Calculations on NH2/NH3-terminated AlN(0001) (3:1, one ligand on every top Al) after HCl adsorption at 6.0 nm⁻² (A = 1.00 nm² per surface cell) with r²SCAN+rVV10 (remark: from a provisional projection; the polar slab has an unscreened field) yield a mean ICOHP of the intact Al–N back bonds before modification, for surface Al bonded to 1 Cl of the added atoms of -5.76 eV and a mean ICOHP of the intact Al–N back bonds after modification, for surface Al bonded to 1 added Cl of -5.67 eV.